1. rhombohedral Fe8Co7Ni [R3m]: DFT-r2SCAN highest magnetic moment on any atom 3.03 Bohr magnetons, magnetization 2.33 T, magnitude of the spin polarisation P at the Fermi energy 6 %, lowest energy among non-FM spin configurations, referenced to FM 103 meV per magnetic atom
2. cubic Hf4Pd5Sn4 [P-43m]: Meep, on r²SCAN WGP extinction ratio at 365 nm 36.5 dB, wire grid polarizer transmission (365 nm) 64 %
3. Cs4CdBi2 [R-3m]: DFT-r2SCAN crystallographic density Dx 4.29 g/cm^3, energy relative to competing phases -53 meV per atom, cohesive energy of the solid 1.72 eV atom⁻¹
4. cubic Cs4CdGa12Sb6P4 [I-43m]: DFT-r2SCAN calculated band gap 1.15 eV
5. CrNiAl2 [P4/mmm]: DFT-r2SCAN average volume per atom 13.2 Å3/atom
6. Cu3Sn4 [R-3m]: DFT-r2SCAN rms Fermi velocity 11.11 10⁵ m/s, ωp,a 7.48 eV, b-axis plasma energy ħω_p 7.48 eV, unscreened plasma frequency along c 7.00 eV
7. tetragonal TlSn2Br5 [I4/mcm], carriers: holes: DFT-HSE06 mh* in the lightest direction (HSE06) 1.94 m0, maximum effective mass of holes over all directions with the HSE06 hybrid functional 2.10 m0, hole density-of-states effective mass (HSE06) 5.55 m0, assured DOS mass md* for holes from HSE06 5.55 m0, hole Fermi surface complexity factor (HSE06) 4.5, assured p-type complexity factor at the HSE06 level 4.5
8. monoclinic Pb2Se5 [C2], carriers: electrons, level: amset-hse06, length: 12, thickness: 3, oxide: 0.7, gates: 2, supply: 0.6, off: -8, permittivity: 27: DFT-HSE06 electron mobility along the channel 151 cm² V⁻¹ s⁻¹, 1/τ_POP of channel electrons 79.7 per ps
9. rhombohedral Rh7As5Se11 [R3], temperature: 600, bands: hse06, carriers: electrons, doping: 19: AMSET without the carriers' screening of phonons (r²SCAN's bands fitted to HSE06's, with spin-orbit coupling) AMSET thermopower at n = 10¹⁹ cm⁻³ and T = 600 K -435 μV K⁻¹, AMSET power factor at 600 K and optimal electron doping 57.5 μW/(cm K²), AMSET power factor at 600 K and optimal electron doping along the most favourable axis 64.2 μW/(cm K²), thermoelectric power factor (PF) anisotropy ratio, best/worst axis, with electron doping optimised for the best axis (AMSET, T = 600 K) 1.5, peak n-type ZT at 600 K with an assumed lattice thermal conductivity 1.69
10. hexagonal WSeS [P-6m2], temperature: 300: r²SCAN+rVV10 maximum over directions of the lattice thermal conductivity (LTC) at room temperature using r²SCAN with a dispersion correction 108.6 W/m·K, isotopically pure average lattice thermal conductivity at room temperature (r2SCAN, BTE) 89.28 W/m·K, proportion of heat-carrying phonon scattering due to four-phonon interactions in an r2SCAN BTE calculation at room temperature 3.7 %, thermal-conductivity-weighted median phonon mean free path at room temperature from r2SCAN BTE calculations 285.8 nm, κ_lat along the a axis at room temperature from the phonon Boltzmann equation in r2SCAN 108.61 W/m·K, r2SCAN lattice thermal conductivity κL in the b direction at room temperature from the phonon Boltzmann equation 108.61 W/m·K
11. 3C-SiC: full matrix elements in PBEsol, on HSE06's bands full-matrix-element electron mobility 2300 cm² V⁻¹ s⁻¹
12. monoclinic Ti4C3 [C2/m]: DFT-r2SCAN shear modulus G 152 GPa, Young's modulus of elasticity 363 GPa
13. rhombohedral ZnIn [R-3m]: r²SCAN+rVV10 enthalpy of formation 0.11 eV atom⁻¹
14. trigonal Th2Pt2Au2InSn [P-3m1], gap: HSE06: PBEsol, with independent particles layer thickness d (OD = 3, λ = 193 nm) 47 nm, n_film(193 nm) 1.60, k (film, λ = 193 nm) 2.29
15. (10-10)-oriented hexagonal Ta2V3Si surface [P6_3/mmc]: DFT-r2SCAN E_vac − EF 4.39 eV
16. (11-20)-oriented rhombohedral GaN surface [R3m]: DFT-r2SCAN surface formation energy 1.98 J/m²